monoclinic Ca2N2H [C2/c, No. 15] by DFT (LDA) -> density of states N(E) averaged over approximately EF ± 0.2 eV 0.336 states/eV per atom
cubic Mo6PtCu [Pm-3, No. 200] by r2SCAN+rVV10 -> density of states N(E) averaged over approximately EF ± 0.2 eV 0.771 states/eV per atom
cubic BaSrMg [F-43m, No. 216] by DFT-PBEsol -> density of states N(E) averaged over approximately EF ± 0.2 eV 1.609 states/eV per atom, average Fermi velocity 2.613 10⁵ m/s, Hill shear modulus 3.53 GPa, VRH Young's modulus 9.71 GPa, elastic stiffness coefficient c11 20.24 GPa, elastic stiffness coefficient c12 9.07 GPa
AlB2-type MgB2 by LAK -> density of states N(E) averaged over approximately EF ± 0.2 eV 0.214 states/eV per atom, average Fermi velocity 8.876 10⁵ m/s
ZrRh [Cmcm] by DFT-PBEsol -> density of states N(E) averaged over approximately EF ± 0.2 eV 0.721 states/eV per atom, average Fermi velocity 3.943 10⁵ m/s, free-carrier plasma energy averaged over all directions 4.417 eV, directionally averaged resistivity–mean free path product 11.60 10⁻¹⁶ Ω m²
tetragonal CaZnIn5 [P4/mmm, No. 123] by vdW-DF -> density of states N(E) averaged over approximately EF ± 0.2 eV 0.406 states/eV per atom
NaGa4 [I4/mmm] by vdW-DF -> density of states N(E) averaged over approximately EF ± 0.2 eV 0.315 states/eV per atom
trigonal TiWVC3 [P3m1, No. 156], -1% biaxial strain parallel to (10-10) by rev-vdW-DF2 -> density of states N(E) averaged over approximately EF ± 0.2 eV 0.467 states/eV per atom